Computed values

PBEsol run on three-coordinate F next to Y in the HfO2 layer of a HfO2 (2 nm)/SiO2 (1.4 nm) gate stack finished: equivalent oxide thickness = 1.85 nm